{"formula": "YZnP", "sg": "#187", "xc": "SevenNet-0 (machine-learned potential)", "energy of formation [eV/atom]": -0.80}
{"formula": "Ta3Sb2", "sg": "#166", "xc": "r2SCAN", "calculated band gap [eV]": 0.00}
{"formula": "AgNaCdSiS4", "sg": "#82", "xc": "Hartree-Fock", "bulk modulus [GPa]": 43}
{"formula": "GeSi5", "sg": "#119", "case": "3 GPa", "xc": "SCAN0", "calculated smallest direct gap [eV]": 1.914}
{"formula": "RuCd2", "sg": "#123", "xc": "LDA", "largest spin moment on one atom [μB]": 0.000}
{"formula": "K2HfNbO6", "sg": "#225", "xc": "HSE06", "density of states within about 0.2 eV of the Fermi level [states/eV per atom]": 0.423}
{"formula": "Zr2RhNiCu2Al2", "sg": "#115", "xc": "r2SCAN", "density of states within about 0.2 eV of the Fermi level [states/eV per atom]": 0.591}
{"formula": "Ti3Mn2Fe", "sg": "#123", "xc": "PBEsol+SOC", "net moment [μB/atom]": 0.19}
{"formula": "Na5CuSbAs", "sg": "R3m", "xc": "PBEsol", "mean electron mass [m_e]": 0.14}
{"formula": "MgCd2ZnTe4", "sg": "#160", "xc": "PBEsol", "lowest optical phonon at the zone centre (negative if imaginary) [cm⁻¹]": 23.97}
{"formula": "SrCu2Zn", "sg": "#166", "xc": "r2SCAN+D3(BJ)-ATM", "density of states within about 0.2 eV of the Fermi level [states/eV per atom]": 0.419, "mean Fermi velocity [10⁵ m/s]": 7.427}
{"formula": "BaSr2Tl3S3Cl3", "sg": "#8", "case": "biaxial ε_∥ = -2%, (001) plane", "xc": "r2SCAN+SOC", "calculated smallest direct gap [eV]": 3.106}